{"formula": "tetragonal Co₄NiRhIr₂ intermetallic", "sg": "P4/mmm", "xc": "r2SCAN", "computed E_gap with SO coupling [eV]": 0.00}